gas-phase dissociation SnH2(NH3)⁺ → SnH2⁺ (as loosely held pieces) + NH3 by ωB97M-V//ωB97X-D3(BJ) (remark: not checked against measurements) → 0 K dissociation energy 1.23 eV
otherwise H-covered Si(001)-2×1 with rebonded SB steps, reaction GeH3* + H* → GeH2* + H2(g) (elimination from an adsorbed fragment; the group's H leaves with the other site's H, and its Ge atom bonds to that site) at two neighbouring rebonded atoms at a step's foot (Si-GeH3 and Si-H), 4.73 nm² cell by r2SCAN+rVV10 (remark: not checked against measurements) → activation energy 2.75 eV, reverse barrier from the adsorbed products 1.71 eV
a-SiO2 (4.1 OH/nm²), reaction O-H* + Hf(OiPr)4 → O-Hf(OiPr)3* + iPrOH (Hf(OiPr)4 = tetraisopropoxohafnium) at a full inhibitor layer of (dimethylamino)trimethylsilane (bound by SiMe3(NMe2) + H* → SiC3H9* + C2H7N; 2.8 per nm²), less one molecule per cell,, in-plane cell area 1.45 nm², pressure of the gas 10 Pa by transition-state theory on optB88-vdW//r2SCAN+rVV10 (remark: not checked against measurements; one patch of a glass that a learned potential made; the slab has a lower form; with estimated vibrations) → −kB d ln k_des/d(1/T) of the gaseous product at 250 °C 1.02 eV, base-10 logarithm of the product desorption rate constant in s⁻¹ at 250 °C 7.8
Si3Ge (P-4m2) with P on 4.17% of the Si sites (1.5×10²¹ cm⁻³), ordered alloy, periodic array of neutral dopants, site beside 4 Si, at the undoped r2SCAN lattice, site symmetry -42m by r²SCAN (remark: not checked against measurements; another form is close in energy, and other methods may prefer it; rough, as the carriers share unlike valleys) → average linear lattice expansion if the cell were free to relax -0.261 %, fractional change in the c lattice constant if the supercell were relaxed -0.298 %, lattice strain ε⊥c for an unconstrained cell -0.242 %, fractional lattice constant change divided by dopant number density -1.73 Å³, computed shift in band-gap energy when only the dopants' lattice strain is included -0.015 eV
diamond (C), Vac_C–H_i complex, charge 0, spin 3/2, about C3v symmetry, nucleus: C with 4 C at 1.54 Å, 2.52 Å from the atom with the most spin, mean of 3 alike, the lower in isotropic coupling's size of 2 such by HSE (remark: a state with opposed spins is lower; not HSE06's ground state) → smallest-magnitude principal value of the ¹³C hyperfine tensor 3.14 MHz, intermediate-magnitude principal value of the ¹³C hyperfine tensor 4.06 MHz, largest-magnitude principal value of the ¹³C hyperfine tensor 4.66 MHz, core contribution to A_iso(¹³C) -0.60 MHz
gas-phase ion-pair formation e⁻ + TiCpH2 → TiH2⁺ (rearranged) + Cp⁻ + e⁻ by B2GP-PLYP-D3(BJ)//ωB97X-D3(BJ) (remark: not checked against measurements) → 0 K thermochemical threshold energy 9.21 eV
amorphous Ga-Zn-O with Ga:Zn = 1:5, H atom (neighbours Zn at 1.71 Å (which has 3 O), Zn at 1.72 Å (3 O); nearest O at 2.60 and 2.62 Å) at an O vacancy holding one H (charge 0; as H on metal; the missing O was bonded to 1 Ga and 3 Zn; nearest metals Ga at 1.7 Å, Zn at 2.0 Å, Zn at 2.0 Å, Zn at 2.2 Å and Zn at 3.1 Å) by r²SCAN (remark: not checked against measurements; a learned potential made the glass; this form is never the stable one in HSE06) → one-third of the trace of the ¹H hyperfine tensor 87.5 MHz, ¹H hyperfine coupling tensor principal component (smallest in magnitude) 84.2 MHz, middle eigenvalue of the ¹H hyperfine matrix (ordered by magnitude) 84.4 MHz, ¹H HFCC (largest-magnitude principal component) 93.7 MHz
gas-phase reaction La(dmap)3 → La(dmap)2 + dmap, dmap: 1-dimethylamino-2-propoxo by PBE0-D3(BJ) (remark: not checked against measurements; the functionals disagree widely) → bond strength as the dissociation enthalpy at T = 298 K 487.4 kJ/mol, ΔS_rxn at 298 K and 1 bar 209 J/(mol K)
vacuum-separated HfO2 (010) slab containing 6 cation layers and constructed from the monoclinic structure (space group P21/c), 26 Å² surface cell, each side modified by 1 × (−3 O, +2 N) by r2SCAN on r2SCAN+rVV10 geometries (remark: not checked against measurements) → surface formation energy (mean of both faces, relative to the crystal and free NH3 and H2O at 0 K) 5.31 J/m2, relative energy (references: monoclinic P21/c bulk, free NH3 and free H2O, 0 K) 1454.2 meV per cation, reaction energy ΔE of the bare slab with NH3, giving off H2O, per 3 O removed and 2 N incorporated (ΔE < 0 favourable) 6.154 eV, absolute vacuum-level difference between the two surfaces 0.00 eV
Al [Fm-3m, #225], hop of a single Zn impurity into an adjacent Al vacancy, jump vector (0, 0.5, 0.5) in fractional coordinates, jump length 2.83 Å by RPBE (remark: not checked against measurements) → energy barrier Eb 0.32 eV
Al-doped antipolar orthorhombic Pbca ZrO2 with 6.25% Al on the cation sites and 1.56% charge-compensating O vacancies on the O sites, in-plane lattice fixed to the polar phase's (111) plane at 0% biaxial strain, most stable orientation of this phase, one Zr30Al2O63 special quasirandom structure by r²SCAN (remark: not checked against measurements) → ΔE relative to the polar Pca2_1 film 15.2 meV per formula unit
GaN (wurtzite), Mg content 37.5% and W content 12.5% of cation sites, relaxed lattice parameters and positions (zero stress), one Ga24Mg18W6N48 SQS, no configurational averaging by r2SCAN+rVV10 (remark: not checked against measurements) → cell length a 3.297 angstrom, c-axis lattice parameter 5.190 angstrom